First-principles data

Calculations on Cu substituting for Ru in SrRuIr2Ga4 in R-3m (1 in 4) with HSE yield a density of states within about 0.4 eV of the Fermi level of 0.260 states/eV per atom.